Computed values

r2SCAN+rVV10 run on amorphous SiO2 of ordinary density, built by bond switching, one H2 molecule, at one cell's bottleneck, in a ring of 8 Si and 8 O atoms, centred 2.12 Å from the nearest atom of the undisturbed glass, closest contact H to O 2.41 Å, at the transition state (remark: the glass is a bond-switching model) finished: net Bader charge on the molecule = 0.00 e, separation of the bonded atoms in the molecule = 0.739 angstrom, maximum displacement d_max of any glass atom = 0.31 angstrom, strain energy of the glass network = 0.13 eV
r2SCAN+rVV10 run on hydrogenated amorphous silicon carbonitride (SiCN:H) with 39% H (modelled as Si36N22C28H54), one N2 molecule, at one cell's lowest site, centred 2.17 Å from the nearest atom of the undisturbed glass, closest contact N to H 2.57 Å, at rest (remark: the glass is a bond-switching model) finished: net Bader charge on the molecule = -0.03 e, separation of the bonded atoms in the molecule = 1.112 angstrom, maximum displacement d_max of any glass atom = 0.58 angstrom, strain energy of the glass network = 0.06 eV
r2SCAN+rVV10 run on P-doped amorphous SiO2 (PSG) with eight Si atoms for every P atom (simulation cell Si₃₂P₄O₇₄), one N2 molecule, saddle-point configuration at one model cell's migration bottleneck, inside a ring containing 6 Si, 1 P and 7 O, centre 1.99 Å from the nearest atom of the guest-free glass, minimum guest–host distance 2.55 Å (N–O) (remark: the glass is a bond-switching model) finished: net Bader charge on the molecule = -0.02 e, separation of the bonded atoms in the molecule = 1.112 angstrom, maximum displacement d_max of any glass atom = 0.69 angstrom, strain energy of the glass network = 0.63 eV
r2SCAN+rVV10 run on methylated silica glass (SiCOH) with three Si atoms per methyl group (simulation cell Si₃₀C₁₀O₅₅H₃₀), one H2 molecule, in one cell's bottleneck (nearest atom of the empty glass 2.11 Å from its center), at the TS, where the tightest contact is H···H at 2.25 Å (remark: the glass is a bond-switching model; the top is approximate, as no saddle converged) finished: net Bader charge on the molecule = 0.00 e, separation of the bonded atoms in the molecule = 0.740 angstrom, maximum displacement d_max of any glass atom = 0.47 angstrom, strain energy of the glass network = 0.07 eV
r2SCAN+rVV10 run on hydrogenated amorphous silicon carbide (SiC:H) with 42% H (modelled as Si40C44H60), one CO2 molecule, at one cell's bottleneck, centred 1.55 Å from the nearest atom of the undisturbed glass, closest contact O to H 1.92 Å, at the transition state (remark: the glass is a bond-switching model; for the intact gas, which may also react with the glass) finished: net Bader charge on the molecule = -0.07 e, internuclear distance of the longest bond in the molecule = 1.168 angstrom, maximum displacement d_max of any glass atom = 0.58 angstrom, strain energy of the glass network = 1.00 eV
r2SCAN+rVV10 run on Si₂₇C₁₈O₄₅H₅₄ supercell representing low-k OSG (SiCOH) with 2 terminal methyls per 3 Si, one N2 molecule, transition-state structure in one cell's limiting constriction, whose centre lies 2 Å from the nearest atom of the undistorted network, shortest contact 2.61 Å from guest N to host H (remark: the glass is a bond-switching model; the top is approximate, as no saddle converged) finished: net Bader charge on the molecule = -0.02 e, separation of the bonded atoms in the molecule = 1.112 angstrom, maximum displacement d_max of any glass atom = 0.80 angstrom, strain energy of the glass network = 0.12 eV
r2SCAN+rVV10 run on amorphous silicon oxycarbide with 9% C and no H (modelled as Si42C10O64), one H2O molecule, at one cell's bottleneck, in a ring of 9 Si and 9 O atoms, centred 2.36 Å from the nearest atom of the undisturbed glass, closest contact H to O 1.71 Å, at the transition state (remark: the glass is a bond-switching model; for the intact gas, which may also react with the glass) finished: net Bader charge on the molecule = -0.03 e, internuclear distance of the longest bond in the molecule = 0.965 angstrom, maximum displacement d_max of any glass atom = 0.28 angstrom, strain energy of the glass network = 0.18 eV
r2SCAN+rVV10 run on Sc₂O₃ with an amorphous structure, one H2O molecule, energetically preferred site in one glass model, centered 2.3 Å from the nearest atom of the unperturbed network, closest approach H–O at 1.46 Å, guest at rest (remark: a learned potential made the glass; for the intact gas, which may also react with the glass) finished: net Bader charge on the molecule = -0.10 e, internuclear distance of the longest bond in the molecule = 1.048 angstrom, maximum displacement d_max of any glass atom = 0.24 angstrom, strain energy of the glass network = 0.60 eV
r2SCAN+rVV10 run on amorphous hydrogenated silicon carbonitride (a-SiCN:H) containing 21 at.% hydrogen (Si₄₆N₃₂C₂₆H₂₈ model), one H2O molecule, at the saddle point, passing through a ring of 11 Si, 5 C and 6 N at one cell's bottleneck, centered 1.71 Å from the nearest atom of the glass before gas insertion, closest approach H to H 1.60 Å (remark: the glass is a bond-switching model; for the intact gas, which may also react with the glass) finished: net Bader charge on the molecule = -0.07 e, internuclear distance of the longest bond in the molecule = 0.983 angstrom, maximum displacement d_max of any glass atom = 0.42 angstrom, strain energy of the glass network = 0.21 eV
r2SCAN+rVV10 run on OSG (SiCOH) with a Si-CH₂-Si to Si-O-Si ratio of 1:3 (Si₃₂C₁₆O₄₈H₃₂ cell), one Cl2 molecule, energetically preferred site in one glass model, centered 3.21 Å from the nearest atom of the unperturbed network, closest approach Cl–O at 2.70 Å, guest at rest (remark: the glass is a bond-switching model; for the intact gas, which may also react with the glass) finished: net Bader charge on the molecule = -0.04 e, separation of the bonded atoms in the molecule = 2.002 angstrom, maximum displacement d_max of any glass atom = 0.06 angstrom, strain energy of the glass network = 0.01 eV
r2SCAN+rVV10 run on TiSi₂O₆ with an amorphous structure, one H2 molecule, saddle-point configuration at one model cell's migration bottleneck, inside a ring containing 3 Ti, 4 Si and 7 O, centre 2.05 Å from the nearest atom of the guest-free glass, minimum guest–host distance 2.15 Å (H–O) (remark: a learned potential made the glass) finished: net Bader charge on the molecule = 0.00 e, separation of the bonded atoms in the molecule = 0.741 angstrom, maximum displacement d_max of any glass atom = 0.34 angstrom, strain energy of the glass network = 0.14 eV
r2SCAN+rVV10 run on Si₄₄N₆₂H₂₆ model of a-SiN:H with 20% hydrogen content, one triplet O2 molecule, energetically preferred site in one glass model, centered 2.03 Å from the nearest atom of the unperturbed network, closest approach O–H at 1.89 Å, guest at rest (remark: the glass is a bond-switching model; the search can miss sites where the gas takes an electron or reacts) finished: net Bader charge on the molecule = -0.13 e, fraction of the free-molecule spin retained on the molecule = 0.94, separation of the bonded atoms in the molecule = 1.234 angstrom, maximum displacement d_max of any glass atom = 0.33 angstrom, strain energy of the glass network = 0.08 eV
r2SCAN+rVV10 run on fluorine-doped silicate glass (SiOF) with 7 at% F (Si₃₆F₈O₆₈ supercell), one HF molecule, energetically preferred site in one glass model, centered 2.61 Å from the nearest atom of the unperturbed network, closest approach H–O at 1.71 Å, guest at rest (remark: the glass is a bond-switching model) finished: net Bader charge on the molecule = -0.03 e, separation of the bonded atoms in the molecule = 0.949 angstrom, maximum displacement d_max of any glass atom = 0.09 angstrom, strain energy of the glass network = 0.06 eV
r2SCAN+rVV10 run on amorphous Ta2O5, one H2 molecule, at one cell's lowest site, centred 2.66 Å from the nearest atom of the undisturbed glass, closest contact H to O 2.41 Å, at rest (remark: a learned potential made the glass) finished: net Bader charge on the molecule = 0.00 e, separation of the bonded atoms in the molecule = 0.750 angstrom, maximum displacement d_max of any glass atom = 0.11 angstrom, strain energy of the glass network = 0.02 eV
r2SCAN+rVV10 run on amorphous InGaZnO4, one H2 molecule, at one cell's lowest site, centred 2.04 Å from the nearest atom of the undisturbed glass, closest contact H to O 1.99 Å, at rest (remark: a learned potential made the glass; bonds of the glass change; for the intact gas, which may also react with the glass) finished: net Bader charge on the molecule = 0.00 e, separation of the bonded atoms in the molecule = 0.766 angstrom, maximum displacement d_max of any glass atom = 0.76 angstrom, strain energy of the glass network = 0.11 eV
r2SCAN+rVV10 run on amorphous SiBCN with 8 at.% H (Si₂₈B₂₄N₅₄C₈H₁₀ model), one N2 molecule, energetically preferred site in one glass model, centered 2.71 Å from the nearest atom of the unperturbed network, closest approach N–H at 2.45 Å, guest at rest (remark: the glass is a bond-switching model; for the intact gas, which may also react with the glass) finished: net Bader charge on the molecule = -0.05 e, separation of the bonded atoms in the molecule = 1.114 angstrom, maximum displacement d_max of any glass atom = 0.07 angstrom, strain energy of the glass network = 0.01 eV
r2SCAN+rVV10 run on a-C:H network whose H atomic fraction is 36% (represented by C₉₆H₅₄), one H2 molecule, most stable site in a single supercell, center 2.8 Å from the nearest unperturbed host atom, shortest guest–host distance d(H–H) = 2.56 Å, static (remark: the glass is a bond-switching model) finished: net Bader charge on the molecule = 0.00 e, separation of the bonded atoms in the molecule = 0.747 angstrom, maximum displacement d_max of any glass atom = 0.03 angstrom, strain energy of the glass network = 0.00 eV
r2SCAN+rVV10 run on amorphous Al2SiO5, one H2 molecule, at one cell's bottleneck, in a ring of 5 Al, 1 Si and 6 O atoms, centred 1.75 Å from the nearest atom of the undisturbed glass, closest contact H to O 1.90 Å, at the transition state (remark: a learned potential made the glass) finished: net Bader charge on the molecule = -0.03 e, separation of the bonded atoms in the molecule = 0.741 angstrom, maximum displacement d_max of any glass atom = 0.39 angstrom, strain energy of the glass network = 0.55 eV
r2SCAN+rVV10 run on AlN with an amorphous structure, one N2 molecule, energetically preferred site in one glass model, centered 2.11 Å from the nearest atom of the unperturbed network, closest approach N–Al at 1.90 Å, guest at rest (remark: a learned potential made the glass; for the intact gas, which may also react with the glass; the gas is partly an ion, which semilocal DFT favours) finished: net Bader charge on the molecule = -0.66 e, separation of the bonded atoms in the molecule = 1.149 angstrom, maximum displacement d_max of any glass atom = 0.22 angstrom, strain energy of the glass network = 0.57 eV
r2SCAN+rVV10 run on carbon-doped oxide (SiCOH) with one CH3 per Si (amorphous Si₂₂C₂₂O₃₃H₆₆ model), one HCl molecule, energetically preferred site in one glass model, centered 2.17 Å from the nearest atom of the unperturbed network, closest approach H–O at 1.88 Å, guest at rest (remark: the glass is a bond-switching model) finished: net Bader charge on the molecule = -0.03 e, separation of the bonded atoms in the molecule = 1.303 angstrom, maximum displacement d_max of any glass atom = 0.78 angstrom, strain energy of the glass network = 0.11 eV
r2SCAN+rVV10 run on amorphous Si4O5N2, one triplet O2 molecule, at one cell's bottleneck, in a ring of 7 Si, 3 N and 4 O atoms, centred 2.1 Å from the nearest atom of the undisturbed glass, closest contact O to O 2.40 Å, at the transition state (remark: a learned potential made the glass; the search can miss sites where the gas takes an electron or reacts) finished: net Bader charge on the molecule = -0.10 e, fraction of the free-molecule spin retained on the molecule = 0.95, separation of the bonded atoms in the molecule = 1.226 angstrom, maximum displacement d_max of any glass atom = 0.41 angstrom, strain energy of the glass network = 0.62 eV
r2SCAN+rVV10 run on amorphous SiOCN with 11 at.% H (Si₄₀O₄₀N₁₈C₁₀H₁₄ model), one CH4 molecule, at one cell's bottleneck, in a ring of 9 Si, 2 C, 4 N and 3 O atoms, centred 1.66 Å from the nearest atom of the undisturbed glass, closest contact H to H 1.79 Å, at the transition state (remark: the glass is a bond-switching model) finished: net Bader charge on the molecule = 0.01 e, internuclear distance of the longest bond in the molecule = 1.091 angstrom, maximum displacement d_max of any glass atom = 1.50 angstrom, strain energy of the glass network = 0.73 eV
r2SCAN+rVV10 run on amorphous sp²-bonded BN, one N2 molecule, at one cell's lowest site, centred 3.06 Å from the nearest atom of the undisturbed glass, closest contact N to N 3.09 Å, at rest (remark: the glass is a bond-switching model; for the intact gas, which may also react with the glass) finished: net Bader charge on the molecule = -0.04 e, separation of the bonded atoms in the molecule = 1.114 angstrom, maximum displacement d_max of any glass atom = 0.05 angstrom, strain energy of the glass network = 0.01 eV
r2SCAN+rVV10 run on borophosphosilicate glass with a 3:2:14 molar ratio of boron to phosphorus to silicon (model composition Si₂₈B₆P₄O₇₅), one H2O molecule, energetically preferred site in one glass model, centered 1.93 Å from the nearest atom of the unperturbed network, closest approach H–O at 1.44 Å, guest at rest (remark: the glass is a bond-switching model) finished: net Bader charge on the molecule = -0.05 e, internuclear distance of the longest bond in the molecule = 1.020 angstrom, maximum displacement d_max of any glass atom = 0.37 angstrom, strain energy of the glass network = 1.73 eV